| Compound | Symmetry | Case | Method | Remark | Substitutional energy [eV] |
|---|---|---|---|---|---|
| Hf4NbS10 | C2/m | Sb_S defect (site 3 of 5), 1 in 30 | SevenNet-0 (machine-learned potential) | doubtful: it includes the strain energy of another functional's geometry | 2.09 |
| Mg3BN3 (magnesium boron nitride) | P4/mmm | Sr_Mg defect (4-fold site), 1 in 12 | HSE | doubtful: it includes the strain energy of another functional's geometry | 2.16 |
| 3R-molybdenum disulfide | - | Ge_Mo defect, 1 in 16 | HSE06+D3(BJ) | doubtful: it includes the strain energy of another functional's geometry | 5.64 |
| Zr5Ge3 | P63/mcm | Sn substituting for Ge, 1 in 12 | r²SCAN | - | 0.88 |
| In2Ga2Al3As7 | Cm | Mg_Al defect (site 3 of 3), 1 in 9 | r²SCAN | - | 0.64 |
| Au3CuSn4 | P-3m1 | In_Sn defect (site 1 of 4), 1 in 24 | HSE | - | -0.19 |
| TaNb2Ge2 | P4/mbm | In substituting for Ge, 1 in 12 | PET-OMAD-S (machine-learned potential) | - | 1.83 |
| Ti2C (dititanium carbide) | Fd-3m | As_Ti defect, 1 in 32 | PET-MAD-S 1.6 (machine-learned potential) | - | 2.73 |